[r2SCAN+rVV10] HCHO on Ru(0001) with every fcc hollow filled by H, associative (non-dissociative) adsorption at 0.99 nm⁻² (remark: at best metastable, as a reacted form is lower in r2SCAN+rVV10): nearest nonbonded approach of adsorbate O to surface Ru = 3.26 Å, largest change in C–O bond distance upon adsorption = 0.003 Å, largest change in C–H bond distance upon adsorption = -0.002 Å